cubic In3GaO6 in Ia-3 by DD-RSH-CAM with spin-orbit coupling → theoretical DD-RSH-CAM minimum direct gap minus fundamental gap 0.08 eV
W3Cr in Fm-3m by r²SCAN → magnetic moment 0.1 μB/atom
KCu4AsS4 in P21 by r²SCAN → incompressibility 47 GPa
orthorhombic NbPtTe5 in Cmcm by r2SCAN+rVV10 → crystal density 7.81 g/cm3, energy relative to competing phases -2 meV atom⁻¹, atomisation energy per atom 4.07 eV atom⁻¹, DOS(EF) 0.21 per eV per atom